r2SCAN+rVV10 gives Cd13Sb10 (#2) a decomposition energy ΔEd (compound minus competing phases) of 11 meV atom⁻¹.

r2SCAN+U gives LaBiNi2O6 (#146) a decomposition energy ΔEd (compound minus competing phases) of 29 meV atom⁻¹.